Relaxed structures from a DFT study of the reaction AsH3(g) → AsH2* + H* (dissociative adsorption; AsH2 goes to the Ga atom and H to the P atom) at two bonded surface atoms (bare Ga and bare P) on clean GaAs(110)

They can include metastable forms and reference structures, such as a clean host or a free molecule. Learned potentials proposed many of the starting structures, and made any amorphous part.

A slab (As30Ga30H15P), relaxed in r2SCAN+rVV10 with the first 24 atoms held:
76
Lattice="11.9806 0 0 0 11.2954 0 0 0 25" pbc="T T F"
H 0 0.529 6.033
H 3.994 0.529 6.033
H 7.987 0.529 6.033
H 1.997 3.73 6
H 5.99 3.73 6
H 9.984 3.73 6
H 0 6.176 6.033
H 3.994 6.176 6.033
H 7.987 6.176 6.033
H 1.997 9.378 6
H 5.99 9.378 6
H 9.984 9.378 6
As 0 1.412 7.282
As 3.994 1.412 7.282
As 7.987 1.412 7.282
Ga 1.997 2.824 7.282
Ga 5.99 2.824 7.282
Ga 9.984 2.824 7.282
As 0 7.06 7.282
As 3.994 7.06 7.282
As 7.987 7.06 7.282
Ga 1.997 8.472 7.282
Ga 5.99 8.472 7.282
Ga 9.984 8.472 7.282
Ga 0 5.572 9.242
Ga 3.997 5.571 9.239
Ga 7.984 5.572 9.242
Ga -0.001 11.222 9.243
Ga 3.992 11.222 9.241
Ga 7.989 11.223 9.245
As 1.997 4.162 9.293
As 5.991 4.157 9.293
As 9.983 4.161 9.294
As 1.995 9.809 9.291
As 5.991 9.811 9.291
As 9.984 9.808 9.293
As 0.002 1.317 11.268
As 3.994 1.314 11.263
As 7.988 1.318 11.269
Ga 2.001 2.739 11.261
Ga 5.99 2.737 11.262
Ga 9.984 2.738 11.263
As 0 6.958 11.27
As 3.994 6.968 11.26
As 7.983 6.962 11.27
Ga 1.995 8.383 11.255
Ga 5.99 8.393 11.26
Ga 9.983 8.381 11.259
As 5.985 4.153 13.249
As 2.003 9.817 13.249
As 9.979 9.824 13.247
As 2.006 4.168 13.266
As 9.981 4.167 13.265
Ga 0.002 5.581 13.333
Ga 4.008 5.587 13.311
Ga 7.974 5.58 13.327
As 5.99 9.839 13.252
Ga 0.002 11.23 13.324
Ga 3.988 11.255 13.338
Ga 7.987 11.258 13.343
Ga 2.028 2.303 14.8
Ga 9.975 2.331 14.834
Ga 1.994 7.989 14.815
Ga 6.001 8.006 14.808
Ga 10.001 7.997 14.812
Ga 5.93 2.447 14.977
P 3.979 1.173 15.351
As 0.011 1.143 15.478
As 7.962 1.157 15.487
As 0.005 6.796 15.49
As 4.006 6.81 15.466
As 7.996 6.817 15.473
As 5.721 3.791 17.228
H 6.496 5.027 17.587
H 4.367 4.211 17.722
H 6.117 2.931 18.398

A slab (As30Ga30H15P), relaxed in r2SCAN+rVV10 with the first 24 atoms held:
76
Lattice="11.9806 0 0 0 11.2954 0 0 0 25" pbc="T T F"
H 0 0.529 6.033
H 3.994 0.529 6.033
H 7.987 0.529 6.033
H 1.997 3.73 6
H 5.99 3.73 6
H 9.984 3.73 6
H 0 6.176 6.033
H 3.994 6.176 6.033
H 7.987 6.176 6.033
H 1.997 9.378 6
H 5.99 9.378 6
H 9.984 9.378 6
As 0 1.412 7.282
As 3.994 1.412 7.282
As 7.987 1.412 7.282
Ga 1.997 2.824 7.282
Ga 5.99 2.824 7.282
Ga 9.984 2.824 7.282
As 0 7.06 7.282
As 3.994 7.06 7.282
As 7.987 7.06 7.282
Ga 1.997 8.472 7.282
Ga 5.99 8.472 7.282
Ga 9.984 8.472 7.282
Ga 0 5.573 9.242
Ga 3.997 5.571 9.239
Ga 7.983 5.572 9.242
Ga -0.001 11.222 9.243
Ga 3.992 11.222 9.241
Ga 7.988 11.223 9.245
As 1.997 4.163 9.293
As 5.991 4.157 9.293
As 9.983 4.161 9.294
As 1.995 9.809 9.29
As 5.991 9.811 9.29
As 9.984 9.807 9.293
As 0.002 1.318 11.267
As 3.994 1.314 11.262
As 7.988 1.318 11.27
Ga 2 2.74 11.261
Ga 5.989 2.737 11.263
Ga 9.984 2.739 11.263
As -0.001 6.958 11.271
As 3.994 6.968 11.259
As 7.983 6.962 11.27
Ga 1.994 8.382 11.254
Ga 5.99 8.393 11.26
Ga 9.982 8.381 11.26
As 2.002 9.818 13.246
As 9.977 9.824 13.248
As 2.005 4.166 13.266
As 5.984 4.151 13.251
As 9.98 4.167 13.266
Ga 0.002 5.58 13.333
Ga 4.007 5.587 13.31
Ga 7.972 5.579 13.327
As 5.989 9.84 13.251
Ga 0 11.23 13.323
Ga 3.987 11.256 13.336
Ga 7.986 11.261 13.346
Ga 2.028 2.3 14.801
Ga 9.974 2.331 14.835
Ga 1.995 7.991 14.812
Ga 6.002 8.007 14.807
Ga 10.004 7.997 14.813
Ga 5.928 2.449 14.985
P 3.978 1.169 15.348
As 0.009 1.141 15.477
As 7.96 1.159 15.491
As 0.008 6.795 15.491
As 4.006 6.812 15.463
As 7.998 6.819 15.471
As 5.702 3.811 17.206
H 6.404 5.107 17.494
H 4.333 4.16 17.708
H 6.171 3.024 18.401

A slab (As30Ga30H15P), relaxed in r2SCAN+rVV10 with the first 24 atoms held:
76
Lattice="11.9806 0 0 0 11.2954 0 0 0 25" pbc="T T F"
H 0 0.529 6.033
H 3.994 0.529 6.033
H 7.987 0.529 6.033
H 1.997 3.73 6
H 5.99 3.73 6
H 9.984 3.73 6
H 0 6.176 6.033
H 3.994 6.176 6.033
H 7.987 6.176 6.033
H 1.997 9.378 6
H 5.99 9.378 6
H 9.984 9.378 6
As 0 1.412 7.282
As 3.994 1.412 7.282
As 7.987 1.412 7.282
Ga 1.997 2.824 7.282
Ga 5.99 2.824 7.282
Ga 9.984 2.824 7.282
As 0 7.06 7.282
As 3.994 7.06 7.282
As 7.987 7.06 7.282
Ga 1.997 8.472 7.282
Ga 5.99 8.472 7.282
Ga 9.984 8.472 7.282
Ga 0 5.574 9.243
Ga 3.994 5.573 9.242
Ga 7.986 5.575 9.244
Ga -0.001 11.222 9.243
Ga 3.993 11.22 9.24
Ga 7.988 11.221 9.243
As 1.997 4.162 9.292
As 5.991 4.161 9.29
As 9.984 4.162 9.294
As 1.996 9.809 9.292
As 5.991 9.81 9.291
As 9.984 9.807 9.293
As 0.001 1.317 11.268
As 3.993 1.313 11.262
As 7.988 1.315 11.267
Ga 1.999 2.739 11.259
Ga 5.988 2.734 11.254
Ga 9.983 2.738 11.263
As 0.002 6.96 11.272
As 3.994 6.965 11.266
As 7.984 6.962 11.272
Ga 1.997 8.387 11.261
Ga 5.988 8.39 11.261
Ga 9.985 8.38 11.26
As 5.985 4.162 13.245
As 2.002 4.17 13.26
As 9.981 4.168 13.263
Ga 0 5.585 13.337
Ga 3.998 5.592 13.327
Ga 7.979 5.585 13.337
As 2.001 9.822 13.255
As 5.986 9.83 13.254
As 9.984 9.819 13.251
Ga 0.002 11.236 13.329
Ga 7.989 11.24 13.331
Ga 3.99 11.256 13.341
Ga 2.033 2.315 14.803
Ga 9.982 2.333 14.833
Ga 1.994 7.989 14.819
Ga 5.987 7.998 14.817
Ga 9.988 7.99 14.818
Ga 5.948 2.36 14.862
P 3.988 1.185 15.361
As 0.018 1.148 15.484
As 7.971 1.143 15.479
As 0 6.798 15.49
As 3.994 6.804 15.483
As 7.984 6.81 15.485
H 6.155 3.934 16.335
As 6.355 3.909 17.861
H 5.721 2.532 17.975
H 5.01 4.588 18.056

A slab (As30Ga30H15P), relaxed in r2SCAN+rVV10 with the first 24 atoms held:
76
Lattice="11.9806 0 0 0 11.2954 0 0 0 25" pbc="T T F"
H 0 0.529 6.033
H 3.994 0.529 6.033
H 7.987 0.529 6.033
H 1.997 3.73 6
H 5.99 3.73 6
H 9.984 3.73 6
H 0 6.176 6.033
H 3.994 6.176 6.033
H 7.987 6.176 6.033
H 1.997 9.378 6
H 5.99 9.378 6
H 9.984 9.378 6
As 0 1.412 7.282
As 3.994 1.412 7.282
As 7.987 1.412 7.282
Ga 1.997 2.824 7.282
Ga 5.99 2.824 7.282
Ga 9.984 2.824 7.282
As 0 7.06 7.282
As 3.994 7.06 7.282
As 7.987 7.06 7.282
Ga 1.997 8.472 7.282
Ga 5.99 8.472 7.282
Ga 9.984 8.472 7.282
Ga 4.004 5.573 9.242
Ga 7.983 5.573 9.242
Ga 11.975 5.573 9.24
Ga 3.995 11.212 9.226
Ga 7.987 11.224 9.244
Ga 11.978 11.218 9.242
As 1.998 4.169 9.286
As 5.993 4.154 9.302
As 9.982 4.16 9.295
As 1.995 9.805 9.295
As 5.993 9.805 9.295
As 9.981 9.808 9.292
As 4 1.332 11.225
Ga 1.991 2.738 11.245
As 7.987 1.32 11.265
As 11.977 1.32 11.265
Ga 9.978 2.744 11.271
Ga 6.004 2.751 11.293
As 3.998 6.957 11.272
As 7.99 6.954 11.273
As 11.971 6.961 11.264
Ga 1.994 8.369 11.257
Ga 5.998 8.38 11.265
Ga 9.979 8.39 11.264
As 2.001 4.197 13.23
Ga 4.001 11.191 13.208
As 5.996 4.113 13.308
As 9.972 4.156 13.281
Ga 4.046 5.581 13.336
Ga 7.958 5.575 13.337
Ga 11.961 5.589 13.326
As 1.991 9.81 13.251
As 6.016 9.825 13.261
As 9.968 9.835 13.251
Ga 11.976 11.232 13.317
Ga 7.986 0.002 13.355
Ga 1.878 2.382 14.781
Ga 2.001 7.969 14.809
Ga 6.003 7.984 14.824
Ga 9.984 7.996 14.806
Ga 9.945 2.324 14.868
P 4.013 1.411 15.034
Ga 6.079 2.72 15.341
As 7.963 1.137 15.514
As 11.967 1.123 15.504
As 4.001 6.804 15.487
As 8 6.801 15.487
As 11.978 6.8 15.478
H 3.854 0.548 16.147
H 4.292 3.859 17.366
As 5.807 3.967 17.425
H 5.908 2.656 18.197

A slab (As30Ga30H15P), relaxed in r2SCAN+rVV10 with the first 24 atoms held:
76
Lattice="11.9806 0 0 0 11.2954 0 0 0 25" pbc="T T F"
H 0 0.529 6.033
H 3.994 0.529 6.033
H 7.987 0.529 6.033
H 1.997 3.73 6
H 5.99 3.73 6
H 9.984 3.73 6
H 0 6.176 6.033
H 3.994 6.176 6.033
H 7.987 6.176 6.033
H 1.997 9.378 6
H 5.99 9.378 6
H 9.984 9.378 6
As 0 1.412 7.282
As 3.994 1.412 7.282
As 7.987 1.412 7.282
Ga 1.997 2.824 7.282
Ga 5.99 2.824 7.282
Ga 9.984 2.824 7.282
As 0 7.06 7.282
As 3.994 7.06 7.282
As 7.987 7.06 7.282
Ga 1.997 8.472 7.282
Ga 5.99 8.472 7.282
Ga 9.984 8.472 7.282
Ga 4.005 5.572 9.242
Ga 7.982 5.574 9.243
Ga 11.976 5.571 9.239
Ga 3.996 11.213 9.227
Ga 7.986 11.224 9.242
Ga 11.979 11.218 9.241
As 1.998 4.169 9.284
As 5.992 4.153 9.304
As 9.981 4.161 9.296
As 1.995 9.805 9.294
As 5.994 9.804 9.295
As 9.98 9.807 9.292
As 4 1.338 11.225
Ga 1.989 2.74 11.245
As 7.984 1.322 11.261
As 11.973 1.324 11.26
Ga 9.975 2.748 11.272
Ga 6.003 2.756 11.301
As 3.998 6.953 11.274
As 7.989 6.952 11.277
As 11.974 6.957 11.264
Ga 1.997 8.37 11.257
Ga 5.995 8.378 11.263
Ga 9.982 8.382 11.257
As 1.999 4.195 13.232
As 1.991 9.825 13.243
As 9.974 9.83 13.237
Ga 4.005 11.203 13.21
As 5.998 4.111 13.326
As 9.969 4.155 13.288
Ga 4.044 5.579 13.344
Ga 7.958 5.577 13.346
Ga 11.959 5.59 13.329
As 6.011 9.824 13.255
Ga 11.974 11.238 13.311
Ga 7.991 11.282 13.336
Ga 1.878 2.38 14.783
Ga 1.983 7.988 14.8
Ga 5.99 7.989 14.823
Ga 9.977 8.004 14.804
Ga 9.946 2.313 14.867
P 4.017 1.419 15.046
Ga 6.113 2.699 15.351
As 7.977 1.098 15.497
As 11.969 1.116 15.504
As 3.978 6.822 15.481
As 7.993 6.815 15.489
As 11.971 6.808 15.477
H 3.852 0.545 16.15
H 5.678 5.094 17.05
As 5.851 3.68 17.57
H 7.357 3.85 17.692
